added oxygen atom in amorphous Ti₄₂C₁₇N₄₁, single cell, highest saddle point on the lowest-barrier percolation path, Ti neighbors at 1.85, 2.02 and 2.12 Å / r2SCAN (remark: a learned potential made the glass) / Bader charge on O: -1.16 e / O partial volume (approx.): 4.5 Å3 / largest displacement of any host atom (here Ti): 0.59 angstrom
pristine (1̄11) facet of m-HfO₂, surface O atom (bonded to 3 Hf, and to O of the adsorbate; 0.7 Å below the adsorbate-free surface's top heavy atom) beside adsorbed atomic O, θ = 0.76 nm⁻² / r2SCAN on r2SCAN+rVV10 geometries / ground-state Bader charge of O: -0.78 e
hexagonal La₂O₃(0001) hydroxylated to 10.0 OH groups/nm², surface O atom (bonded to H and 2 La, and to Al of the adsorbate; 0.2 Å above the adsorbate-free surface's top heavy atom) beside the adsorbed product of the step O-AlCl2* + H2O → O-AlCl(OH)* + HCl (earlier: AlCl3 monomer binds at O-H and loses Cl as HCl), θ = 0.83 nm⁻² / r2SCAN on r2SCAN+rVV10 geometries (remark: one of several forms of this termination; the surface is metastable, as it has a lower form; the product may have lower forms; a little less sure, as it converged slowly) / Bader charge of O with the core hole (hole charge included): -0.88 e
am-InGaZnO₄ with a surface OH concentration of 6.9 per nm², O atom (in C8H20N2OTa; bonded to H and Ta, and to Ga of the surface) of the adsorbed product of the step O-Ta(NtBu)(NEt2)2* + H2O → O-Ta(NtBu)(NEt2)(OH)* + HNEt2 (earlier: Ta(NtBu)(NEt2)3 binds at O-H and loses NEt2 as HNEt2), θ = 0.86 nm⁻² / r2SCAN on r2SCAN+rVV10 geometries (remark: one small patch, and a learned potential made the glass; the surface is metastable, as it has a lower form; the product may have lower forms) / ground-state Bader charge of O: -1.27 e / Bader charge of O with the core hole (hole charge included): -0.83 e / Bader electron gain ΔN of the adsorbate in response to core ionization (overestimates the transferred charge): 0.22
monoclinic ZrO₂ (P2₁/c), Ti–N complex (Ti_Zr–N_O), O site (3 × Zr, 2.05–2.16 Å), q = +3 / r2SCAN / net Bader charge of one oxygen atom located 4.2 Å from the centre of the defect: -1.35 e
β-Ga₂O₃, Hf–Al complex (Hf_Ga–Al_Ga), charge +1, on the Ga site with 6 O at 1.94 to 2.07 Å, atom: O with 1 Ga at 1.86 Å, 1 Al at 1.92 Å and 1 Hf at 2.02 Å, 1.9 Å from the defect / r2SCAN / ground-state Bader charge of O: -1.39 e / Bader charge difference Δq of O (defective minus pristine crystal): -0.09 e
ZrSiO₄ (I4₁/amd), vacancy–F complex (V_Si–F_O), q = -3 / r2SCAN / net Bader charge of one oxygen atom located 2.0 Å from the centre of the defect: -1.15 e / mean QTAIM charge q(O) of 2 atoms 2.3 Å from the centre of the defect: -1.16 e / net Bader charge of one zirconium atom located 2.4 Å from the centre of the defect: 2.74 e / net Bader charge of one zirconium atom located 2.8 Å from the centre of the defect: 2.75 e / mean QTAIM charge q(O) of 2 atoms 3.0 Å from the centre of the defect: -1.48 e / mean QTAIM charge q(O) of 2 atoms 3.1 Å from the centre of the defect: -1.48 e
amorphous SiO₂ (OSiMe3: 2.1 nm⁻², OH: 2.1 nm⁻²), O atom (in C3H6O; bonded to C, and to Si of the surface) of reacted acetone (turned into C4H9O (with CH3 from the slab, on Si)), θ = 0.69 nm⁻² / r2SCAN on r2SCAN+rVV10 geometries (remark: one small patch, and a learned potential made the glass; the surface is metastable, as it has a lower form; other products may be lower) / ground-state Bader charge of O: -1.41 e / Bader charge of O with the core hole (hole charge included): -0.80 e / Bader electron gain ΔN of the adsorbate in response to core ionization (overestimates the transferred charge): 0.34
W(110)/m-HfO₂(010)/W(110) (+5.6 O/nm²), O atom (bonded to 1 W at 1.96 Å and 2 Hf at 2.04 to 2.36 Å; 2.4 Å from the defect's centre; 2.2 Å into the monoclinic HfO2(010) from the electrode's outer plane) at interstitial O (1.3 Å outside the electrode's outer plane) in a stack / r2SCAN (remark: one small model of the interface) / ground-state Bader charge of O: -1.24 e / increase in electron population on the core-hole atom from states within about 1 eV of the Fermi energy: 0.00
pristine Cu(100), O atom (bonded to C, and to Cu of the surface) of intact adsorbed acetic acid, θ = 0.99 nm⁻² / r2SCAN on r2SCAN+rVV10 geometries / ground-state Bader charge of O: -1.22 e / Bader charge of O with the core hole (hole charge included): -0.75 e / Bader electron gain ΔN of the adsorbate in response to core ionization (overestimates the transferred charge): 0.62
bixbyite Y₂O₃, Ge–Al complex (Ge_Y–Al_Y), charge state -1, Y site with 6 O neighbours at 2.25–2.33 Å and Y site with 6 O neighbours at 2.28 Å / r2SCAN / net Bader charge of one oxygen atom located 1.6 Å from the center of the defect, for the lower-valued of 2 kinds of site there: -1.56 e / Bader charge of one O atom 1.6 Å from the defect center (higher value of the 2 types at that distance): -1.40 e / net Bader charge of one oxygen atom located 2.5 Å from the centre of the defect: -1.57 e / net Bader charge of one oxygen atom located 2.8 Å from the centre of the defect: -1.58 e / net Bader charge of one yttrium atom located 2.8 Å from the centre of the defect: 2.20 e / net Bader charge of one oxygen atom located 3.0 Å from the centre of the defect: -1.43 e
hydroxyl-covered wurtzite-type ZnO(0001) bearing 5.6 bridge-bonded OH groups per square nanometer, surface O atom (bonded to H and 2 Zn; accepting an H bond from O; 0.2 Å above the adsorbate-free surface's top heavy atom) beside the adsorbed product of the step O-H* + InEt3 → O-InEt2* + C2H6, θ = 0.92 nm⁻² / r2SCAN on r2SCAN+rVV10 geometries (remark: the slab has an unscreened polarization field; the product may have lower forms) / ground-state Bader charge of O: -1.28 e / Bader charge of O with the core hole (hole charge included): -0.81 e
pristine Co(0001), O atom (in ClMoO2; bonded to Mo, and to 2 Co of the surface) of the adsorbed product of the step MoO2Cl2 → MoO2Cl* + Cl*, θ = 1.19 nm⁻² / r2SCAN on r2SCAN+rVV10 geometries (remark: the product may have lower forms) / ground-state Bader charge of O: -1.02 e / Bader charge of O with the core hole (hole charge included): -0.72 e / Bader electron gain ΔN of the adsorbate in response to core ionization (overestimates the transferred charge): 0.82
monoclinic HfO2(010) between TiN(001) electrodes with 7.5 more O per nm², O atom (bonded to 1 H at 0.99 Å, 1 Ti at 2.04 Å and 2 Hf at 2.25 to 2.51 Å; bonded to the added H; 2.2 Å into the monoclinic HfO2(010) from the electrode's outer plane) at interstitial H (2.1 Å into the monoclinic HfO2(010) from the electrode's outer plane) in a stack / r2SCAN (remark: one small model of the interface) / ground-state Bader charge of O: -1.30 e / increase in electron population on the core-hole atom from states within about 1 eV of the Fermi energy: 0.00
surface-hydroxylated (0001) α-Al₂O₃ (areal density of bridging OH = 15.3 nm⁻²), O atom (in C4H13AlNO; bonded to H and Al; accepting an H bond from O) of the adsorbed product of the step O-AlH2(NEtMe2)* + H2O → O-AlH(OH)(NEtMe2)* + H2 (earlier: AlH3(NEtMe2) binds at O-H and loses H as H2), θ = 0.73 nm⁻² / r2SCAN on r2SCAN+rVV10 geometries (remark: the product may have lower forms) / ground-state Bader charge of O: -1.42 e / Bader charge of O with the core hole (hole charge included): -0.83 e / Bader electron gain ΔN of the adsorbate in response to core ionization (overestimates the transferred charge): 0.13
hydroxylated anatase TiO₂(001) surface (4.7 terminal OH/nm²), O atom (in C2H3O2; bonded to C; accepting 2 H bonds from O) of the adsorbed product of the step OH* + AcOH → OAc* + H2O, θ = 0.78 nm⁻² / r2SCAN on r2SCAN+rVV10 geometries (remark: the real surface's full reconstruction is left out; the product may have lower forms) / ground-state Bader charge of O: -1.21 e / Bader charge of O with the core hole (hole charge included): -0.70 e / Bader electron gain ΔN of the adsorbate in response to core ionization (overestimates the transferred charge): 0.25